| formula | space group | case | functional | remark | result |
|---|---|---|---|---|---|
| ruthenium (Ru) | P63/mmc, #194 | cleavage through a sheet of Ta on Ru sites in the (0001) plane, 3.95 Ta atoms/nm² (1 per 4 primitive surface cells), charge-neutral supercell, cleaved between atomic layers 2.13 Å apart | r2SCAN | - | rigid separation energy (at a rigid opening of 2.2 Å) 5.377 J/m²; rigid separation energy (rigidly separated, far apart) 5.898 J/m² |
| tantalum nitride (TaN) | P-6m2, #187 | cleavage through a sheet of Mo on Ta sites in the (10-10) plane, WC-type structure, 2.95 Mo per nm² or 1 per 4 primitive surface cells, neutral cell, cleaved between planes 1.70 Å apart, N-terminated on one side and Ta-terminated on the other | r2SCAN | r2SCAN probably overstates the clean faces' magnetism | rigid separation energy (rigidly separated, far apart) 6.254 J/m² |
| rhodium (Rh) | Fm-3m, #225 | cleavage through a sheet of Cu on Rh sites in the (111) plane, 4.0 Cu atoms/nm² (1 per 4 primitive surface cells), charge-neutral supercell, cleaved between atomic layers 2.19 Å apart | r2SCAN | r2SCAN probably overstates the clean faces' magnetism | rigid separation energy (at a rigid opening of 0.25 Å) 0.412 J/m²; rigid separation energy (at a rigid opening of 0.45 Å) 1.028 J/m²; rigid separation energy (at a rigid opening of 0.65 Å) 1.665 J/m²; rigid separation energy (at a rigid opening of 0.9 Å) 2.366 J/m²; rigid separation energy (at a rigid opening of 1.4 Å) 3.346 J/m²; rigid separation energy (at a rigid opening of 2.2 Å) 4.047 J/m² |
| yttrium (Y) | P63/mmc, #194 | cleavage on the (01-12) plane, bulk interplanar distance at the cut d = 1.42 Å | r2SCAN | a lower, probably false magnetic state was set aside | rigid separation energy (at a rigid opening of 0.15 Å) 0.025 J/m²; rigid separation energy (at a rigid opening of 0.3 Å) 0.093 J/m²; rigid separation energy (at a rigid opening of 0.45 Å) 0.189 J/m²; rigid separation energy (at a rigid opening of 0.6 Å) 0.305 J/m²; rigid separation energy (at a rigid opening of 0.8 Å) 0.475 J/m²; rigid separation energy (at a rigid opening of 1 Å) 0.651 J/m² |
| molybdenum (Mo) | Im-3m, #229 | cleavage through a sheet of Cr on Mo sites in the (100) plane, 2.52 Cr atoms/nm² (1 per 4 primitive surface cells), charge-neutral supercell, cleaved between atomic layers 1.58 Å apart | r2SCAN | r2SCAN probably overstates the clean faces' magnetism | rigid separation energy (at a rigid opening of 0.25 Å) 0.409 J/m²; rigid separation energy (at a rigid opening of 0.45 Å) 1.094 J/m²; rigid separation energy (at a rigid opening of 0.65 Å) 1.884 J/m²; rigid separation energy (at a rigid opening of 0.9 Å) 2.865 J/m²; rigid separation energy (at a rigid opening of 1.4 Å) 4.461 J/m²; rigid separation energy (rigidly separated, far apart) 7.035 J/m² |
| aluminum nitride (AlN) | P63mc, #186 | cleavage through a sheet of Te on N sites in the (10-10) plane, WZ phase, Te coverage of the plane 1.62 nm⁻² = 1 per 4 primitive surface cells, cell charge q = 0, interlayer distance at the cut 1.79 Å, both surfaces Al–N terminated | r2SCAN | - | rigid separation energy (rigidly separated, far apart) 4.710 J/m² |
| HfO2 | Pca21 | cleavage on the (100) plane, polar orthorhombic structure, axes b < c < a, cut between atomic planes 0.17 Å apart, with O outermost on both sides | r2SCAN | - | rigid separation energy (at a rigid opening of 1.05 Å) 3.246 J/m²; rigid separation energy (at a rigid opening of 1.4 Å) 3.949 J/m²; rigid separation energy (at a rigid opening of 1.9 Å) 4.484 J/m²; rigid separation energy (at a rigid opening of 2.6 Å) 4.788 J/m²; rigid separation energy (at a rigid opening of 3.6 Å) 4.914 J/m²; rigid separation energy (rigidly separated, far apart) 4.943 J/m² |
| hafnium carbide (HfC) | Fm-3m, #225 | cleavage on the (111) plane, split across an interplanar gap of 1.34 Å, exposing hafnium on one face and carbon on the opposite face | r2SCAN | r2SCAN probably overstates the clean faces' magnetism | rigid separation energy (at a rigid opening of 1.05 Å) 6.086 J/m²; rigid separation energy (at a rigid opening of 1.4 Å) 8.223 J/m²; rigid separation energy (at a rigid opening of 1.9 Å) 10.223 J/m²; rigid separation energy (at a rigid opening of 2.6 Å) 10.893 J/m²; rigid separation energy (at a rigid opening of 3.6 Å) 11.698 J/m²; rigid separation energy (rigidly separated, far apart) 11.477 J/m² |
| Cu | Fm-3m | cleavage through a sheet of La on Cu sites in the (100) plane, 3.92 La per nm² or 1 per 4 primitive cells of the plane, neutral cell, cut between atomic planes 1.79 Å apart | r2SCAN | - | rigid separation energy (at a rigid opening of 0.25 Å) 0.168 J/m²; rigid separation energy (at a rigid opening of 0.45 Å) 0.438 J/m²; rigid separation energy (at a rigid opening of 0.65 Å) 0.752 J/m²; rigid separation energy (at a rigid opening of 0.9 Å) 1.139 J/m²; rigid separation energy (at a rigid opening of 1.4 Å) 1.756 J/m²; rigid separation energy (at a rigid opening of 2.2 Å) 2.283 J/m² |
| cobalt disilicide (CoSi2) | Fm-3m, #225 | cleavage through a sheet of Ir on Co sites in the (111) plane, fluorite lattice, Ir sheet at 2.05 per nm² = 1 per 4 2D primitive cells, neutral cell, interplanar spacing at the cut 1.53 Å, Si termination on both cleaved faces | r2SCAN | - | rigid separation energy (at a rigid opening of 0.25 Å) 0.401 J/m²; rigid separation energy (at a rigid opening of 0.41 Å) 0.852 J/m²; rigid separation energy (at a rigid opening of 0.45 Å) 0.968 J/m²; rigid separation energy (at a rigid opening of 0.65 Å) 1.527 J/m²; rigid separation energy (at a rigid opening of 0.9 Å) 2.113 J/m²; rigid separation energy (at a rigid opening of 1.4 Å) 2.831 J/m² |
| Pd2Al3 | P-3m1, #164 | cleavage on the (11-20) plane, D5₁₃ (Ni2Al3 prototype), 2.11 Å interplanar cut, mixed Pd-Al termination on both sides | r2SCAN | - | rigid separation energy (at a rigid opening of 1.4 Å) 2.252 J/m²; rigid separation energy (at a rigid opening of 1.9 Å) 2.711 J/m²; rigid separation energy (at a rigid opening of 2.6 Å) 2.986 J/m²; rigid separation energy (at a rigid opening of 3.6 Å) 3.089 J/m²; rigid separation energy (rigidly separated, far apart) 3.110 J/m² |
| SnS2 | P-3m1 | cleavage on the (10-10) plane, 1T polytype, cut between atomic planes 1.06 Å apart, with S outermost on both sides | r2SCAN+rVV10 | - | rigid separation energy (at a rigid opening of 0.15 Å) 0.059 J/m²; rigid separation energy (at a rigid opening of 0.3 Å) 0.197 J/m²; rigid separation energy (at a rigid opening of 0.45 Å) 0.373 J/m²; rigid separation energy (at a rigid opening of 0.51 Å) 0.447 J/m²; rigid separation energy (at a rigid opening of 0.6 Å) 0.558 J/m²; rigid separation energy (at a rigid opening of 0.8 Å) 0.789 J/m² |
| indium phosphide (InP) | F-43m, #216 | cleavage through a sheet of interstitial H in the (110) plane, areal density of H 2.03 per nm² (1 every 2 planar primitive cells), neutral cell, cut across a 2.09 Å interlayer gap, mixed In/P termination on each face | r2SCAN | - | rigid separation energy (at a rigid opening of 0.25 Å) 0.134 J/m²; rigid separation energy (at a rigid opening of 0.45 Å) 0.354 J/m²; rigid separation energy (at a rigid opening of 0.61 Å) 0.557 J/m²; rigid separation energy (at a rigid opening of 0.65 Å) 0.608 J/m²; rigid separation energy (at a rigid opening of 0.9 Å) 0.918 J/m²; rigid separation energy (at a rigid opening of 1.4 Å) 1.398 J/m² |
| MoSi2 | I4/mmm | cleavage through a sheet of interstitial O in the (001) plane, C11b structure, 2.44 O per nm² or 1 per 4 primitive cells of the plane, neutral cell, cut between atomic planes 1.33 Å apart, with Si outermost on both sides | r2SCAN | - | rigid separation energy (at a rigid opening of 2.2 Å) 3.864 J/m²; rigid separation energy (rigidly separated, far apart) 4.162 J/m² |